DFT results

[B3LYP-D4/C-PCM with no outer waters] aqueous [Ca(H2O)9]²⁺, tricapped trigonal prismatic, singlet: maximum harmonic vibrational wavenumber = 3856 1/cm
[DFT (r2SCAN)] 2H-AlN: interatomic separation r(N-Al) for the 3 Al atoms closest to N = 1.89 Å, N–Al stretching force constant for the 3 nearest Al neighbors = 9.0 eV/Å², interatomic distance r(N–Al) to the 4th closest Al atom = 1.90 Å, N–Al stretching force constant for the 4th nearest Al atom = 8.2 eV/Å²
[transition-state theory on rev-vdW-DF2//r²SCAN+rVV10] Ge(100)-(2×1):H with one H per dimer atom, etch step (*Ge)2(*GeH)GeH + NH3(g) → (*Ge)2GeH(NH2) + *GeH2 (NH3 breaking the Ge-Ge dimer bond), 1.28 nm² surface cell (remark: r2SCAN+rVV10 missed its lab check on barriers): log10 of the rate of passage through the TS in s⁻¹ per free site from the gas-phase reactant at 1 Torr and 25 °C = -9.5, log10 of the rate of passage through the TS in s⁻¹ per free site from the gas-phase reactant at 1 Torr and 250 °C = -3.9, log10 of the rate of passage through the TS in s⁻¹ per free site from the gas-phase reactant at 1 Torr and 600 °C = -0.9, base-10 logarithm of the first-order rate constant in s⁻¹ for reaction of the adsorbed reactant at 25 °C = -3.5, base-10 logarithm of the first-order rate constant in s⁻¹ for reaction of the adsorbed reactant at 250 °C = 3.0
[DFT (r2SCAN)] TaC in Fm-3m, vacancy-mediated migration of Au, substituting for C, as a complex with a vacant C site (remark: this method missed its lab check): extrinsic diffusion activation energy (fixed vacancy concentration) = 3.43 eV